Calculated properties

Compound & Symmetry & Theory & ε$_{1}$ at 633 nm & Imaginary permittivity ε″ at 633 nm \\
\hline
orthorhombic YRh$_{2}$Al$_{10}$ & Cmcm, orthorhombic & DFT-r2SCAN & 0.50 & 35 \\
shandite-type Rh$_{3}$Pb$_{2}$Se$_{2}$ & - & DFT-r2SCAN & 3.1 & 15 \\
tetragonal VNi$_{2}$Al$_{3}$ & P4/mmm, tetragonal & DFT-r2SCAN & -3.3 & 20 \\
orthorhombic CuGe$_{2}$P$_{3}$ & Imm2, orthorhombic & DFT-r2SCAN & 20 & 8.9 \\
orthorhombic CaLa$_{2}$Cu$_{4}$Si$_{4}$ & Immm, orthorhombic & DFT-r2SCAN & -0.79 & 12 \\
tetragonal Nb$_{5}$W$_{2}$ & I4/mmm, tetragonal & DFT-r2SCAN & -3.8 & 24 \\
orthorhombic NiRuGe$_{2}$ & Pmc2$_{1}$, orthorhombic & DFT-r2SCAN & 8.1 & 18 \\
PuOs2 & Fd-3m & DFT-r2SCAN & -15 & 37 \\
triclinic TaV$_{2}$Mo$_{6}$ & P-1, triclinic & DFT-r2SCAN & -2.9 & 28 \\
ThRuAsN & P4/nmm & DFT-r2SCAN & 9.0 & 20 \\
orthorhombic Sc$_{2}$Au$_{4}$Zn$_{5}$ & Fmmm, orthorhombic & DFT-r2SCAN & -5.7 & 21 \\
tetragonal VRu$_{2}$Rh & P4/mmm, tetragonal & DFT-r2SCAN & -6.6 & 53 \\
CaGaAs & Pnma & DFT-r2SCAN & 20 & 13 \\
tetragonal MgMnPt$_{2}$ & I4/mmm, tetragonal & DFT-r2SCAN & -5.7 & 24 \\
Sc6Ru5Pd & Immm & DFT-r2SCAN & 2.2 & 12 \\
orthorhombic Ta$_{3}$CAs & Cmcm, orthorhombic & DFT-r2SCAN & -1.2 & 16 \\
tetragonal La$_{2}$Rh$_{4}$InSn$_{3}$ & P-4m2, tetragonal & DFT-r2SCAN & 0.13 & 15 \\
orthorhombic ZrMnSi$_{2}$ & Immm, orthorhombic & DFT-r2SCAN & 5.0 & 19 \\
tetragonal Fe$_{5}$Ni$_{2}$Pt & I4/mmm, tetragonal & DFT-r2SCAN & -6.1 & 25 \\
tetragonal HfTiPd & P4/nmm, tetragonal & DFT-r2SCAN & -11 & 25 \\
tetragonal MgNi$_{2}$Ga$_{2}$ & P4/mbm, tetragonal & DFT-r2SCAN & -6.3 & 24 \\
hexagonal V$_{2}$GeN & P6$_{3}$/mmc, hexagonal & DFT-r2SCAN & -4.2 & 17 \\
monoclinic La$_{4}$BiPTe$_{2}$ & P2/m, monoclinic & r2SCAN+rVV10 & 8.0 & 4.5 \\
monoclinic Sc$_{6}$Bi$_{3}$Sb$_{2}$Te & C2/m, monoclinic & r2SCAN+rVV10 & 9.5 & 14 \\
orthorhombic IrPdZn$_{6}$ & Pmm2, orthorhombic & DFT-r2SCAN & -7.3 & 17 \\
monoclinic MgAg$_{4}$Ga$_{4}$ & C2/m, monoclinic & DFT-r2SCAN & -22 & 16 \\
tetragonal PtCrO$_{4}$ & I4$_{1}$md, tetragonal & DFT-r2SCAN & 7.9 & 2.0 \\
rhombohedral Sc$_{8}$C$_{3}$O & R-3m, rhombohedral & DFT-r2SCAN & -0.03 & 10 \\
orthorhombic Ti$_{3}$Zn & Pmmn, orthorhombic & DFT-r2SCAN & -0.78 & 25 \\
cubic Y$_{6}$Mg$_{23}$Rh & Fm-3m, cubic & DFT-r2SCAN & -13 & 19 \\
orthorhombic Sr$_{2}$PtZn & Amm2, orthorhombic & DFT-r2SCAN & -2.7 & 12 \\
hexagonal TiRhSn & P-62m, hexagonal & DFT-r2SCAN & 11 & 29 \\